Calculated properties

formula  case  theory  remark  a_iso(²⁷Al) [MHz]  b(²⁷Al) = (A_∥ − A_iso)/2 [MHz]
2H-AlN  (Si_Al + V_Al) complex, charge +1, spin 3/2, about C1 symmetry, nucleus: Al with 4 N at 1.87 to 1.89 Å, 4.64 Å from the atom with the most spin  PBEsol on HSE06 geometries  the ground state is unsure; the isotropic part lacks core polarization  -7.48  0.28
sapphire (Al2O3)  (Ca_Al + Hf_Al) complex, charge +2, spin 1, about C1 symmetry, nucleus: Al with 6 O at 1.79 to 2.16 Å, 5.86 Å from the atom with the most spin  HSE06  the isotropic part lacks core polarization  -12.0  0.28